| crystal | theory | remark | result |
|---|---|---|---|
| a-Si0.66Al0.34O0.822N0.672 | r²SCAN+rVV10 | a learned potential made the glass; this method failed its lab check; its conductivities tend to be low | AF thermal conductivity at 100 K 0.493 W m-1 K-1; AF thermal conductivity at 150 K 0.771 W m-1 K-1; AF thermal conductivity at 200 K 0.982 W m-1 K-1; AF thermal conductivity at 250 K 1.14 W m-1 K-1; AF thermal conductivity at 400 K 1.41 W m-1 K-1; AF thermal conductivity at 500 K 1.51 W m-1 K-1 |
| a-(Sc2O3)0.279(Al2O3)0.271(HfO2)0.45 | r²SCAN+rVV10 | a learned potential made the glass; this method failed its lab check; its conductivities tend to be low | AF thermal conductivity at 600 K 1.22 W m-1 K-1 |
| a-ZnO–SnO2 (79 mol% ZnO, 21 mol% SnO2) | r²SCAN+rVV10 | a learned potential made the glass; this method failed its lab check; its conductivities tend to be low | AF thermal conductivity at 600 K 0.869 W m-1 K-1 |
| amorphous Si52Al48 oxynitride with 16% N | r²SCAN+rVV10 | a learned potential made the glass; this method failed its lab check; its conductivities tend to be low | AF thermal conductivity at 600 K 1.41 W m-1 K-1 |
| a-Ge43Te17Se40 (at.%) | r²SCAN+rVV10 | a learned potential made the glass; this method failed its lab check; its conductivities tend to be low | AF thermal conductivity at 600 K 0.164 W m-1 K-1 |
| a-Si0.75Zr0.25O0.633N0.911 | r²SCAN+rVV10 | a learned potential made the glass; this method failed its lab check; its conductivities tend to be low | AF thermal conductivity at 600 K 1.20 W m-1 K-1 |
| a-(ZrO2)0.693(Al2O3)0.235(Ta2O5)0.072 | r²SCAN+rVV10 | a learned potential made the glass; this method failed its lab check; its conductivities tend to be low | AF thermal conductivity at 100 K 0.449 W m-1 K-1; AF thermal conductivity at 150 K 0.654 W m-1 K-1; AF thermal conductivity at 200 K 0.807 W m-1 K-1; AF thermal conductivity at 250 K 0.919 W m-1 K-1; AF thermal conductivity at 400 K 1.10 W m-1 K-1; AF thermal conductivity at 500 K 1.16 W m-1 K-1 |
| a-(Al2O3)0.418(TiO2)0.411(HfO2)0.17 | r²SCAN+rVV10 | a learned potential made the glass; this method failed its lab check; its conductivities tend to be low | AF thermal conductivity at 600 K 1.49 W m-1 K-1 |
| a-Hf0.74La0.26O1.203N0.445 | r²SCAN+rVV10 | a learned potential made the glass; this method failed its lab check; its conductivities tend to be low | AF thermal conductivity at 600 K 0.888 W m-1 K-1 |
| a-(HfO2)0.58(SiO2)0.29(TiO2)0.13 | r²SCAN+rVV10 | a learned potential made the glass; this method failed its lab check; its conductivities tend to be low | AF thermal conductivity at 600 K 0.839 W m-1 K-1 |
| a-In5Se95 (at.%) | r²SCAN+rVV10 | a learned potential made the glass; this method failed its lab check; its conductivities tend to be low | AF thermal conductivity at 600 K 0.133 W m-1 K-1 |
| amorphous Si20In13Te67 | r²SCAN+rVV10 | a learned potential made the glass; this method failed its lab check; its conductivities tend to be low | AF thermal conductivity at 600 K 0.114 W m-1 K-1 |
| amorphous C57H25Si18 at 2.700 g/cm³ | r²SCAN+rVV10 | a learned potential made the glass; the glass is under strong stress; this method failed its lab check; its conductivities tend to be low | AF thermal conductivity at 100 K 0.411 W m-1 K-1; AF thermal conductivity at 150 K 0.669 W m-1 K-1; AF thermal conductivity at 200 K 0.873 W m-1 K-1; AF thermal conductivity at 250 K 1.03 W m-1 K-1; AF thermal conductivity at 400 K 1.31 W m-1 K-1; AF thermal conductivity at 500 K 1.41 W m-1 K-1 |
| a-Hf0.62La0.25Zr0.13O1.12N0.503 | r²SCAN+rVV10 | a learned potential made the glass; this method failed its lab check; its conductivities tend to be low | AF thermal conductivity at 100 K 0.402 W m-1 K-1; AF thermal conductivity at 150 K 0.539 W m-1 K-1; AF thermal conductivity at 200 K 0.640 W m-1 K-1; AF thermal conductivity at 250 K 0.712 W m-1 K-1; AF thermal conductivity at 400 K 0.826 W m-1 K-1; AF thermal conductivity at 500 K 0.861 W m-1 K-1 |
| a-(SnO2)0.74(Ga2O3)0.156(MgO)0.104 | r²SCAN+rVV10 | a learned potential made the glass; this method failed its lab check; its conductivities tend to be low | AF thermal conductivity at 600 K 0.949 W m-1 K-1 |
| a-(Bi2O3)0.46(PbO)0.54 | r²SCAN+rVV10 | a learned potential made the glass; this method failed its lab check; its conductivities tend to be low | AF thermal conductivity at 100 K 0.229 W m-1 K-1; AF thermal conductivity at 150 K 0.292 W m-1 K-1; AF thermal conductivity at 200 K 0.337 W m-1 K-1; AF thermal conductivity at 250 K 0.367 W m-1 K-1; AF thermal conductivity at 400 K 0.412 W m-1 K-1; AF thermal conductivity at 500 K 0.425 W m-1 K-1 |
| amorphous Ta44Si37Hf19 oxide | r²SCAN+rVV10 | a learned potential made the glass; this method failed its lab check; its conductivities tend to be low | AF thermal conductivity at 100 K 0.325 W m-1 K-1; AF thermal conductivity at 150 K 0.429 W m-1 K-1; AF thermal conductivity at 200 K 0.503 W m-1 K-1; AF thermal conductivity at 250 K 0.560 W m-1 K-1; AF thermal conductivity at 400 K 0.664 W m-1 K-1; AF thermal conductivity at 500 K 0.702 W m-1 K-1 |
| a-(La2O3)0.242(HfO2)0.41(ZrO2)0.348 | r²SCAN+rVV10 | a learned potential made the glass; this method failed its lab check; its conductivities tend to be low | AF thermal conductivity at 600 K 0.902 W m-1 K-1 |
| a-Ge7Sb35Se8S50 (at.%) | r²SCAN+rVV10 | a learned potential made the glass; this method failed its lab check; its conductivities tend to be low | AF thermal conductivity at 100 K 0.147 W m-1 K-1; AF thermal conductivity at 150 K 0.162 W m-1 K-1; AF thermal conductivity at 200 K 0.169 W m-1 K-1; AF thermal conductivity at 250 K 0.173 W m-1 K-1; AF thermal conductivity at 400 K 0.178 W m-1 K-1; AF thermal conductivity at 500 K 0.180 W m-1 K-1 |
| amorphous Zr53Ba47 oxynitride with 30% N | r²SCAN+rVV10 | a learned potential made the glass; this method failed its lab check; its conductivities tend to be low | AF thermal conductivity at 600 K 0.663 W m-1 K-1 |
| amorphous Si38Zr36La26 oxide | r²SCAN+rVV10 | a learned potential made the glass; this method failed its lab check; its conductivities tend to be low | AF thermal conductivity at 600 K 0.857 W m-1 K-1 |
| a-(Al2O3)0.667(B2O3)0.238(ZrO2)0.095 | r²SCAN+rVV10 | a learned potential made the glass; this method failed its lab check; its conductivities tend to be low | AF thermal conductivity at 600 K 1.47 W m-1 K-1 |
| amorphous Ge26Se40Te34 | r²SCAN+rVV10 | a learned potential made the glass; this method failed its lab check; its conductivities tend to be low | AF thermal conductivity at 600 K 0.134 W m-1 K-1 |
| a-In2O3–SnO2–ZnO (68.1 mol% In2O3, 18.5 mol% SnO2, 13.4 mol% ZnO) | r²SCAN+rVV10 | a learned potential made the glass; this method failed its lab check; its conductivities tend to be low | AF thermal conductivity at 100 K 0.448 W m-1 K-1; AF thermal conductivity at 150 K 0.586 W m-1 K-1; AF thermal conductivity at 200 K 0.680 W m-1 K-1; AF thermal conductivity at 250 K 0.744 W m-1 K-1; AF thermal conductivity at 400 K 0.841 W m-1 K-1; AF thermal conductivity at 500 K 0.869 W m-1 K-1 |